[PBE+U] Na2CrO2F in P-3m1: largest spin moment on one atom = 2.990 μB
[PBE] tetragonal La₂Fe₂In in P4/mbm: net moment = 0.69 μB/atom
[PBE] rhombohedral Li₂BiNbO₆ in R3̄: hole mass (harmonic mean over directions) = 2.269 m_e
[PBEsol] rhombohedral MnZrO₃ in R3̄, -1.6% uniaxial strain parallel to [11̄00]: largest spin moment on one atom = 4.373 μB, energy relative to the unstrained cell = 1.632 meV/atom, uniaxial stress, positive in tension = -2.619 GPa